DFT results

Calculations on Fe(acac)3 adsorbed on bare Cu(111) (coverage 0.67 per nm², intact) with rev-vdW-DF2 (remark: partly dissociated, with a bond stretched by over 18%) yield a shortest bond from adsorbate Fe to surface Cu of 2.60 Å.